Simulation summary

1. interstitial P atom just below the stepped (10-15) surface of ruthenium, P in its lowest-energy position at 2.15–4.3 Å depth, 1.0 atoms nm⁻²: r2SCAN+rVV10 on rescaled rev-vdW-DF2 geometries (remark: the same calculation in rev-vdW-DF2 missed its lab check on pure metals; metastable, as a structure with a displaced host atom lies over 1 eV lower) absorption energy (P taken from gaseous PH3 minus 3/2 H2, negative if exothermic) 3.43 eV, energy relative to P on the surface 6.51 eV